| crystal | space group | system | functional | V/N [Å3/atom] |
|---|---|---|---|---|
| rock salt magnesium selenide | - | -3% biaxial strain in the (001) plane | PBEsol | 19.3 |
| Ta4Mo3 | P6/mmm | - | SevenNet-l3i5 (machine-learned potential) | 17.7 |
| Al<sub>2</sub>In<sub>2</sub>N<sub>2</sub>PAs | Pmm2, No. 25 | +1% biaxial strain in the (100) plane | PBEsol | 17.8 |
| Bi<sub>3</sub>InS<sub>6</sub> | R3m, No. 160 | +3% biaxial strain in the (0001) plane | LDA | 24.1 |